| Compound | Space group | Case | Functional | Remark | d_min(Be–Te) at peak stress (neighbor pairs of the unstrained lattice) [Å] | Largest separation of initially neighbouring beryllium and tellurium atoms at the highest stress reached [Å] |
|---|---|---|---|---|---|---|
| cubic BeTe | F-43m | in tension along [100], other stresses relaxed | DFT-r2SCAN | past the first instability in r2SCAN | 2.85 | 2.85 |